Simulation summary

Crystal & Method & Remark & Interfacial cleavage energy [J m-2] & Work of adhesion (lesser of the work of separation and twice the metal surface energy) [J m-2] & Angle of contact [°] \\
\hline
Au(111) deposited on MgF2(110) & r2SCAN+rVV10 & this method failed a lab check: a work of adhesion's change between two substrates & 0.440 & 0.442 & 130 \\